Compound, Case, Functional, Remark, Desorption energy of the gaseous product [eV]
β-Si3N4(0001) surface with 6.0 OH groups and 6.0 NH groups per nm², "etch step (*N)2Si(OH)2 + H2O(g) + H2O(g) → (*N)Si(OH)3 + *NH + H2O(g) (H2O breaking the Si-N back bond, with a second H2O as the proton's relay; once the site has reacted with 1 H2O; the site also has a dative bond to *NH2), simulation box with 1.50 nm² in-plane area", r2SCAN+rVV10, "not checked against measurements; a better way to the gas may need less; includes the relief of any strain from the step before; the surface is metastable, as it has a lower form", 0.49